First-principles data

Within r2SCAN meta-GGA, Na2MgSiO4 (Pc, #7) is found to have a rms displacement at 298 K (Si, a) of 0.074 Å, a rms displacement at 298 K (Si, b) of 0.074 Å, a rms displacement at 298 K (Si, c) of 0.074 Å, a rms displacement at 298 K (O, a) of 0.101 Å, a rms displacement at 298 K (O, b) of 0.100 Å and a rms displacement at 298 K (O, c) of 0.096 Å.
AsSBr (P21/c) was studied in r2SCAN+rVV10, where its vibrational free energy (50 K) equals 30 meV/atom, its vibrational free energy (100 K) equals 24 meV/atom, its vibrational free energy (200 K) equals 1 meV/atom, its vibrational free energy (298 K) equals -33 meV/atom, its vibrational free energy (600 K) equals -179 meV/atom and its vibrational free energy (1000 K) equals -431 meV/atom.
rhombohedral neodymium aluminate (temp. 300 K) was studied in r2SCAN meta-GGA, where its median free path (heat carriers) equals 4.9 nm, its median speed (heat carriers) equals 3.4 km/s and its median lifetime (heat carriers) equals 2.1 ps.
Within r2SCAN with spin–orbit coupling, rhombohedral Bi (R-3m) (remark: The undoped crystal's own electrons and holes change the coefficient by 10 μV/K or more up to 10¹⁹ per cm³ at 300 K, up to 10²⁰ at 600 K and up to 10²⁰ at 900 K, and the second set's often at heavier doping and lower temperature too. Those values, of which some even have their sign reversed, hang on the overlap, and on giving electrons and holes the same relaxation time. r2SCAN can close a real gap. HSE06 gives these bands no gap) is found to have a undoped carriers of each sign (300 K) of 5.5e+18 per cm³, a undoped carriers of each sign (600 K) of 2.2e+19 per cm³ and a undoped carriers of each sign (900 K) of 6e+19 per cm³.